DFT results

r2SCAN gives Ag2 In3 Mg4 in #2 a formation energy of -0.11 eV/atom.
r2SCAN gives orthorhombic KGdF4 a formation energy of -3.98 eV/atom.
r2SCAN predicts that Sc3HfPd4 in R-3m has a formation energy of -0.83 eV/atom.
r2SCAN predicts that Ba6 Mg1 Pd1 in #38 has a formation energy of -0.14 eV/atom.
r2SCAN predicts that SrMg5Si2 in Immm has a formation energy of -0.22 eV/atom.
r2SCAN gives La3 N2 Sb1 in #59 a formation energy of -1.55 eV/atom.
r2SCAN predicts that In2 Ti9 Zn1 in #123 has a formation energy of -0.16 eV/atom.
r2SCAN gives Cr5Ir in P4/mmm a formation energy of 0.02 eV/atom.